{"formula": "orthorhombic VOF3", "sg": "Pnc2, no. 30", "xc": "DFT-PBE", "remark": "doubtful", "mean electron mass [m_e]": 5.41}